Computed values

Mn_Si in 4H-SiC (P63mc) (4H polytype, charge +1, spin 1, on the hexagonal site of Si, about C3v symmetry, nucleus: C with 4 Si at 1.88 to 1.89 Å, 3.62 Å from the atom with the most spin, mean of 3 alike) was studied in DD-PBE0 on HSE06 geometries (remark: may be spin-contaminated), where its isotropic ¹³C hyperfine coupling constant equals 0.46 MHz, its b(¹³C) (where A∥ = a + 2b) equals 0.56 MHz and its N↑ − N↓ in the atom's Voronoi cell equals 0.000 electrons. Within r2SCAN on HSE06 geometries, the Pt_Si-C_i complex in diamond cubic Si (charge +1, spin 1/2, about Cs symmetry, nucleus: C with 3 Si at 1.81 to 1.84 Å, part of the defect and with the most spin) (remark: in a test radical the isotropic part was over 25% off the all-electron value) is found to have an isotropic ¹³C hyperfine coupling constant of 102 MHz and a b(¹³C) (where A∥ = a + 2b) of 49.9 MHz. Interstitial C next to interstitial H in C (Fd-3m) (charge 0, spin 1/2, about Cs symmetry, nucleus: C with 4 C at 1.49 to 1.56 Å, 2.21 Å from the atom with the most spin, mean of 2 alike) was studied in PBEsol on HSE06 geometries, where its isotropic ¹³C hyperfine coupling constant equals 35.1 MHz, its b(¹³C) (where A∥ = a + 2b) equals 3.25 MHz and its N↑ − N↓ in the atom's Voronoi cell equals 0.029 electrons. C on O's site next to interstitial H in α-Al2O3 (R-3c) (charge 0, spin 1/2, about C1 symmetry, nucleus: C with 1 H at 1.09 Å and 4 Al at 1.96 to 2.08 Å, part of the defect and with the most spin) was studied in r2SCAN on HSE06 geometries (remark: in a test radical the isotropic part was over 25% off the all-electron value), where its isotropic ¹³C hyperfine coupling constant equals 98.4 MHz and its b(¹³C) (where A∥ = a + 2b) equals 68.7 MHz.